First-principles data

transition-state theory on rev-vdW-DF2//r2SCAN+rVV10 gives the reaction O-H* + Ru(tmm)(CO)3 → O-Ru(CO)3(tmm·H)* (Ru(tmm)(CO)3 = tricarbonyl(trimethylenemethane)ruthenium) at a full inhibitor layer of (dimethylamino)trimethylsilane (bound by SiMe3(NMe2) + H* → SiC3H9* + C2H7N; 2.8 per nm²) on amorphous SiO2 with 4.1 OH per nm² (1.45 nm² cell, gas at 10 Pa) (remark: not checked against measurements; an unconfirmed saddle; one patch of a glass that a learned potential made; the product can fall back, so it assumes a further step that takes 1 s; the slab has a lower form; with estimated vibrations) a log10 of the site-normalised net rate (s⁻¹) at 150 °C, parallel reactions not considered of -37.6, a log10 of the site-normalised net rate (s⁻¹) at 250 °C, parallel reactions not considered of -33.2 and a log10 of the site-normalised net rate (s⁻¹) at 350 °C, parallel reactions not considered of -30.2.